First-principles data

GaN, pair made of Fe at the Ga position and P at the N position, charge 0, C3v symmetry, local vibrational mode: the highest of 2, 2-fold degenerate, in a phonon gap
functional: PBEsol at r2SCAN's lattice
remark: its lab check passed, but had no case like this
harmonic vibrational wavenumber: 438 cm-1

the transition state of the gas-phase protolysis TaHBr4 + H2 → TaH2Br3 + HBr, singlet path
functional: ωB97X-D3(BJ)
distance between the Ta and Br atoms of the bond being broken: 2.91 Å
Mayer bond index of the breaking Ta···Br bond: 0.39
scissile H–H bond length: 1.48 Å
Mayer bond index of the cleaving H–H bond: 0.07
r_Ta–H (forming bond): 1.78 Å
Mayer bond index for the forming Ta-H bond: 0.84

a-InGaZnO4 (cooling rate 3 K/ps), O atom (bonded to 2 In and 1 Ga; to 3 In and 1 Ga without the defect; 3.73 Å from the defect) at interstitial H (charge -1; as a hydroxyl; nearest metals Zn at 2.5 Å, In at 2.5 Å, Zn at 2.5 Å, In at 2.6 Å and Zn at 2.6 Å)
functional: DFT-r2SCAN
remark: such values missed their lab check; a learned potential made the glass; it may ionize in a larger cell; metals trap two of the electrons, and in HSE06 such forms are almost never as stable as charge +1; includes a lasting rearrangement of the glass
NQCC C_Q for ¹⁷O: 3.94 MHz
η_Q: 0.19

hydrogen interstitial defect in a-In-Sn-O, In/Sn = 9/1, site-averaged, Fermi level at the conduction band minimum (n-type limit), ½H2 reference
functional: DFT-r2SCAN
remark: a learned potential made the glass; not checked against measurements
energy required to form the defect in charge state +1: -1.37 eV
q = -1 formation energy (hydride-only data for q = -1): 1.85 eV

Ir (space group Fm-3m, #225), solute element Ru at the (111)-oriented free surface, unreconstructed (332) vicinal face, close-packed B ledges with triangular microfacets, 12.5 Å terraces, Ru(ad) in an hcp hollow on the terrace, one per 8.1 Å of ledge
functional: r2SCAN+rVV10 on rescaled PBEsol geometries
remark: relaxed with another moment than this method's; a lower electronic state may be missing
Ru magnetic moment: 1.7 μ_B

Si(100)-2×1 slab with one OH on every dimer atom on one side of the row and one H on every dimer atom on the other, reaction O-H* + O-Ta(NMe2)4* → (O)2Ta(NMe2)3* + HNMe2 (later ligand exchange; following O-H* + Ta(NMe2)5 → O-Ta(NMe2)4* + HNMe2; the grafted Ta is bonded to one O of the surface), periodic cell with a 1.18 nm² cross section
functional: HSE06-D3(BJ)//r2SCAN+rVV10
remark: its k-points omit Γ, so the gap may be too wide; may be largely strain
calculated energy gap of the reacted thin slab including surface states once any gaseous product has left: 1.97 eV
vacuum-referenced highest occupied level of the reacted slab once any volatile product has desorbed: -4.69 eV
post-reaction slab LUMO (vs. vacuum, any volatile product removed): -2.72 eV

ZrHfO4 (space group Cmmm, #65), Sr at the Hf position
functional: DD-RSH-CAM
r_min(Sr–O), charge state q = +1: 2.23 Å
displacement of Sr from the lattice site in charge state +1: 0.44 Å
r_min(Sr–O), charge state q = -1: 2.30 Å
displacement of Sr from the lattice site in charge state -1: 0.12 Å
r_min(Sr–O), charge state q = -2: 2.31 Å
displacement of Sr from the lattice site in charge state -2: 0.00 Å

AlN, pair made of Si at the Al position and interstitial N, q = +1, point group Cs
functional: PBEsol at r2SCAN's lattice
d(N–N) at the defect: 1.363 Å
average distance between the defect Si atom and 4 neighboring N atoms: 1.743 Å

amorphous In-Ga-Zn oxide (In:Ga:Zn = 1:3:6), O atom (neighbours Ga at 1.93 Å (which has 3 O), Zn at 1.98 Å (4 O), Zn at 2.02 Å (4 O), Zn at 2.05 Å (4 O); 3.9 Å from the defect) at an O vacancy holding one H (charge -1; as H on metal; the missing O was bonded to 1 Ga and 3 Zn; nearest metals Ga at 1.8 Å, Zn at 2.0 Å, Zn at 2.0 Å, Zn at 2.6 Å and In at 3.3 Å)
functional: LAK ΔSCF on r2SCAN geometries
remark: not checked against measurements; a learned potential made the glass; it may ionize in a larger cell; metals trap two of the electrons, and in HSE06 such forms are almost never as stable as charge +1; without the cell's charged background, about 0.2 eV higher per unit of positive charge
O 1s BE shift vs. mean O BE of the defect-free film: -0.34 eV

a-HfO2 (6.7 OH/nm²), Si atom (in SiH2; bonded to 2 H, and to 2 O of the surface) of reacted SiH2 (turned into H3OSi (with OH from the slab, on O)), areal coverage of 0.84 per square nanometer
functional: r2SCAN ΔSCF on r2SCAN+rVV10 geometries
remark: not checked against measurements; one small patch, and a learned potential made the glass; other products may be lower; less sure, as electrons probably drifted into a level that the hole pulls down
ΔBE(Si 2p3/2) vs. gas-phase SiH2 (reference Si bonded to 2 H): -2.34 eV
Si 2p3/2 final-state shift (screening part only) vs. Si bonded to 2 H in SiH2(g): -1.91 eV

Ge, pair made of substitutional S and substitutional S, at the measured lattice, charge +2, D3d symmetry, local vibrational mode: the 2nd highest of 2, 2-fold degenerate
functional: DFT-r2SCAN
mode KE fraction on one Ge at 2.38 Å from defect S (5th highest of 6 values): 0.04
mode KE fraction on one Ge at 2.38 Å from defect S (6th highest of 6 values): 0.04

bare W(110), ordered monolayer of the carboxylic acid C12H22O2 (R-COOH → RCOO* + ½ H2, R = undec-10-enyl), 4.04 molecules per nm², 2 per cell
functional: r2SCAN+rVV10 on rev-vdW-DF2 geometries
remark: not checked against measurements
surface work function prior to functionalisation: 5.02 eV

GaAs, pair made of S at the As position and an As vacancy defect, M_tot = 1 μ_B at q = +1, M_tot = 0 μ_B at q = 0
functional: DFT-HSE06
remark: one charge is never the lowest (negative U); from an extrapolated curve; such values missed their lab check
Franck–Condon relaxation energy in charge state +1 after a vertical transition from charge state 0: 0.46 eV

polar orthorhombic Hf0.5Zr0.5O2 (space group Pca2_1) with 6.25% of the cations replaced by Al and 3.12% of the anions replaced by Cl, fully relaxed (zero stress), one Hf15Zr15Al2O62Cl2 SQS realization, single ferroelectric domain, Voigt axes 1 ∥ long lattice vector and 3 ∥ P counted from fluorite
functional: DFT-PBEsol
remark: not checked against measurements
e33: -1.86 C/m2
e31: -2.60 C/m2
e32: -2.07 C/m2
e15: -0.46 C/m2
e24: 0.53 C/m2

indium zinc oxide (amorphous, 5 In per 1 Zn), O atom (bonded to 3 In; to 4 In without the defect; 2.90 Å from the defect) at an O vacancy (charge +2; the missing O was bonded to 2 In and 1 Zn; nearest metals Zn at 2.1 Å, In at 2.5 Å, In at 2.5 Å, Zn at 2.6 Å and In at 3.4 Å)
functional: DFT-r2SCAN
remark: not checked against measurements; a learned potential made the glass; without the cell's charged background, about 0.2 eV higher per unit of positive charge; with the core hole its sign may differ
initial-state O 1s core-level binding energy shift relative to the O average in the defect-free film: -0.26 eV
O 1s binding energy shift without final-state effects, relative to the same atom in the absence of the defect: 0.00 eV

indium gallium oxide (amorphous, 1 In per 2 Ga), Ga atom (bonded to 5 O; to 6 O without the defect; 3.94 Å from the defect) at an O vacancy (charge +2; the missing O was bonded to 1 In and 2 Ga; nearest metals Ga at 2.1 Å, Ga at 2.2 Å, In at 2.9 Å, In at 3.3 Å and Ga at 3.4 Å)
functional: DFT-r2SCAN
remark: not checked against measurements; a learned potential made the glass; without the cell's charged background, about 0.2 eV higher per unit of positive charge; with the core hole its sign may differ
initial-state Ga 1s core-level binding energy shift relative to the Ga average in the defect-free film: 0.71 eV
Ga 1s binding energy shift without final-state effects, relative to the same atom in the absence of the defect: 0.65 eV

elementary step CF2O* + * → CF2* + O* on Pt(111)
functional: rev-vdW-DF2
transition-state O–C bond length for the bond being broken: 2.70 Å
imaginary frequency of the transition state (magnitude, rigid slab): 92 cm-1
net charge on the adsorbate at the saddle point (Bader partitioning): -0.61 e
zero-point vibrational energy correction to the forward reaction barrier: -0.06 eV

amorphous Ga-Zn oxide (Ga:Zn = 2:1), Ga atom (bonded to 4 O; 3.91 Å from the defect) at interstitial H (charge -1; as a hydroxyl; nearest metals Ga at 2.5 Å, Ga at 2.7 Å, Ga at 3.1 Å, Ga at 3.3 Å and Ga at 3.3 Å)
functional: DFT-r2SCAN
remark: such values missed their lab check; a learned potential made the glass; metals trap two of the electrons; includes a lasting rearrangement of the glass
C_Q(⁷¹Ga): -13.4 MHz
η_Q: 0.28

a 3-atom Pt cluster on β-Si3N4(10-10) with 4.5 NH2 and 4.5 NH per nm², unreacted with the surface
functional: rev-vdW-DF2
remark: the same calculation in r2SCAN+rVV10 missed its lab check; may include a change of the surface itself
E_upright/heaped − E_flat: 0.29 eV

diffusion of the pair of substitutional Nb and a vacancy on Al sites along the Σ3 (111)[1-10] symmetric tilt grain boundary in CsCl-type IrAl
functional: DFT-PBEsol
remark: not checked against measurements
migration activation energy E_a,m parallel to [1-10]: 2.28 eV
migration activation energy E_a,m parallel to [11-2]: 2.28 eV
migration barrier along the easiest direction, referenced to bulk: -1.52 eV
migration barrier in the easiest direction minus the bulk's, plus the segregation energy: -2.04 eV

transition state of the gas-phase reaction Hf(MeCp)2(CH3)2 + Si(OH)2(OSiH3)2 → Hf(OSi(OH)(OSiH3)2)(MeCp)2(CH3) + CH4, singlet path; second reactant: a molecular model of a geminal silanol; surface modeled: silica
functional: ωB97X-D3(BJ)
imag. freq. (abs. value): 320 cm-1
bond length d_Hf–H of the additional bond between the two reacting species: 2.23 Å
MBO of the extra Hf–H bond between the two reactants: 0.14
Hirshfeld partial charge summed over the first reactant's atoms: 0.05 e

gaseous Ru(CO)(CNMe), name: carbonyl(methyl isocyanide)ruthenium
functional: G0W0@ωB97X-D3(BJ)//ωB97X-D3(BJ)
remark: not checked against measurements; a ground state's spin is unsure
binding energy of the occupied level numbered 13 from the HOMO, degenerate sets counted once: 24.1 eV
binding energy of the occupied level numbered 14 from the HOMO, degenerate sets counted once: 29.0 eV
binding energy of the occupied level numbered 15 from the HOMO, degenerate sets counted once: 33.0 eV

gallium zinc oxide (amorphous, 1 Ga per 2 Zn), O atom (bonded to 1 Ga and 2 Zn; 3.63 Å from the defect) at an O vacancy (charge 0; the missing O was bonded to 1 Ga and 2 Zn; nearest metals Zn at 1.3 Å, Ga at 1.6 Å, Zn at 2.2 Å, Zn at 3.4 Å and Ga at 3.4 Å)
functional: DFT-r2SCAN
remark: such values missed their lab check; a learned potential made the glass
NQCC C_Q for ¹⁷O: 5.08 MHz
η_Q: 0.21

a 6-layer stack of WS2 in AbA BcB AbA CaC BcB CaC stacking, sites lettered from the bottom, anions in capitals
functional: rev-vdW-DF2 with spin-orbit coupling
remark: not checked against measurements
change in average atomic-site electrostatic potential from layer 1 to layer 2 (numbered from the bottom up): -50.7 mV
change in average atomic-site electrostatic potential from layer 2 to layer 3 (numbered from the bottom up): 59.8 mV
change in average atomic-site electrostatic potential from layer 3 to layer 4 (numbered from the bottom up): 60.7 mV
change in average atomic-site electrostatic potential from layer 4 to layer 5 (numbered from the bottom up): 60.1 mV
change in average atomic-site electrostatic potential from layer 5 to layer 6 (numbered from the bottom up): -67.9 mV